| Compound | Space group | Functional | Stiffness matrix element C33 [GPa] | Stiffness matrix element C44 [GPa] | Polarization-averaged intraband plasma energy [eV] | Unscreened plasma energy in the basal plane [eV] | ħω_p,c [eV] | Mean ρ0 × λ over crystal directions [10⁻¹⁶ Ω m²] |
|---|---|---|---|---|---|---|---|---|
| tetragonal AgBaGa | P4/nmm | DFT-PBEsol | 25.20 | 11.81 | 3.758 | 4.407 | 1.880 | 16.50 |